RPBE ΔSCF on r²SCAN+rVV10 geometries run on bare Pd(111) surface, surface Pd atom (bonded to 9 Pd, and to O of the adsorbate; 0.1 Å above the adsorbate-free surface's top heavy atom) beside intact adsorbed MoO2Cl2, coverage 0.95 per nm² (remark: its lab check passed, but had no case like this; at best metastable, as a reacted form is lower) finished: core-level Pd 3d5/2 binding energy (from the Fermi level, calibrated to one measured line) = 334.99 eV, core-level Pd 3d5/2 binding-energy shift (relative to the substrate's own line) = -0.10 eV